Computed values

Task: estimate the derived from a search for surface states (r2SCAN) result for Mg7Zn3O10 (space group Pmmn) (remark: may differ on a face or cut of like energy).
Answer: semi-local surface gap normalised to the bulk value, E_g,surf/E_g,bulk 90 %

Task: estimate the HSE06 result for Mg3AsN (space group Imma).
Answer: theoretical energy band gap 2.28 eV

Task: estimate the r²SCAN result for the (001) surface of Sr3Cu2Mo4O16 (space group P-1) (remark: on (001), with the saddle 0.50 eV below the gas).
Answer: r2SCAN activation energy for H₂S dissociation from the gas phase 0.00 eV

Task: estimate the r²SCAN result for scandium(III) sulfide (space group Fddd, #70).
Answer: theoretical smallest direct band-gap energy E_g,dir 1.41 eV
In experiments on Sc2S3 (Fddd), the band gap is 2.8 eV.